Simulation summary

HfNbO6Pb2 [P4/mmm, No. 123], P4/mmm ordering, 67% unlike pairs; PBEsol+DMFT; largest lasting magnetic moment of any d shell in the paramagnetic regime: 0.459 μ_B; maximum instantaneous local moment of a d shell: 1.485 μ_B; effective mass enhancement: 1.431